First-principles data

r2SCAN gives gallium- and lutetium-codoped wurtzite AlN, with 8.33% and 8.33% of cation sites occupied, respectively (fully relaxed, single Al₄₀Ga₄Lu₄N₄₈ SQS) (remark: the same calculation in r2SCAN+rVV10 missed its lab check) a k_t² of 7.0 %.

r²SCAN with HSE06 band edges predicts that a Sb substitutional on Y in rhombohedral YOF (space group R3̄m) (under the most favourable growth conditions for the dopant, Δμ_Sb = 0 eV and Δμ_Y = -6.2 eV relative to the elemental phases) (remark: not checked against measurements) has a defect formation energy at the valence band maximum (q = +2) of -3.76 eV, a defect formation energy at the valence band maximum (q = +1) of -1.28 eV, a defect formation energy at the valence band maximum (q = 0) of 1.04 eV and a formation energy (EF = Eg/2) of 1.04 eV.

r2SCAN predicts that regular O atom near the a-Al₂O₃/a-InGa₃Zn₂O₈ interface (1.1 Å into the amorphous InGa3Zn2O8 from interface 1, total charge +1, reaction: O-H → H on another O, sought towards the channel's middle) (remark: one path at one site in one model; an end point may not be fully relaxed; only H's modes are counted, with one too many at the saddle; not checked against measurements) has a zero-point energy correction to the forward activation energy, with hydrogen of -0.099 eV, a zero-point vibrational energy (ZPVE) correction to the forward barrier height, deuterium case of -0.070 eV, a ZPE correction to the reverse activation energy (H) of -0.102 eV, a ZPE correction to the reverse activation energy (D) of -0.072 eV, a ZPE correction to ΔE_rxn with ordinary hydrogen (protium) of 0.003 eV and a change in reaction energy due to zero-point energy, deuterated of 0.002 eV.

RPBE//rev-vdW-DF2 gives SiF₂I₂* dissociation into SiFI₂* and F* on the Si-terminated C49-TiSi₂(021) surface (a < c < b) (remark: not checked against measurements) a reaction energy for separately adsorbed reactants and products of -0.28 eV.

CCSD(T)//ωB97X-D3(BJ) gives the gas-phase dissociative ionization e⁻ + Se(NMe2)2 → Se(NMe2)⁺ + NMe2 + 2 e⁻ (remark: not checked against measurements) a thermochemical threshold at 0 K of 9.49 eV.

vdW-DF2 gives GaEt3 adsorbed on bare Mo(110) (associative (non-dissociative) adsorption at 0.89 nm⁻²) (remark: at best metastable, as a reacted form is lower in r2SCAN+rVV10) a minimum Ga-Mo distance between adsorbate Ga and surface Mo of 2.86 Å.

RPBE gives Re-Al divacancy in Re2Al (space group I4/mmm) (remark: the same calculation in r2SCAN missed its lab check on diffusion in compounds) an effective E_f of the defect in stoichiometric material at 300 °C of 4.97 eV.

PBE0-D3(BJ)//ωB97X-D3(BJ) gives the gas-phase dissociative electron attachment e⁻ + InCl(OEt) → InCl + OEt⁻ (remark: not checked against measurements) a thermochemical threshold at 0 K of -0.50 eV.

CCSD(T)//ωB97X-D3(BJ) predicts that the electron-attachment-induced cleavage of vapor-phase SiCl₃(SH) into neutral SiCl₂(SH) and the atomic chlorine anion (remark: not checked against measurements) has a thermochemical threshold at 0 K of 1.11 eV.

scalar-relativistic ωB97M-V gives a free pair of neutral vanadium and strontium atoms (lowest state found, referenced to the free atoms) (remark: not checked against measurements) an interaction energy ΔE_int at 0.25 Å of 9174.6 eV, an interaction energy ΔE_int at 0.3 Å of 6054.7 eV, an interaction energy ΔE_int at 0.35 Å of 4144.1 eV, an interaction energy ΔE_int at 0.4 Å of 2839.1 eV, an interaction energy ΔE_int at 0.45 Å of 2017.4 eV and an interaction energy ΔE_int at 0.5 Å of 1483.9 eV.

r²SCAN with HSE06 band edges predicts that a substitutional Se impurity in C (space group Fd3̄m) (under the most favourable growth conditions for the dopant, Δμ_Se = 0 eV and Δμ_C = 0.12 eV relative to the elemental phases) (remark: not converged with the cell's size; the defect may not keep this charge in a larger cell; not checked against measurements) has a defect formation energy at the valence band maximum (q = -2) of 25.89 eV.

scalar-relativistic LDA gives a free pair of neutral nitrogen and tellurium atoms (lowest state found, referenced to the free atoms) (remark: not checked against measurements) an interaction energy ΔE_int at 1.6 Å of -2.926 eV and an interaction energy ΔE_int at 1.8 Å of -4.402 eV.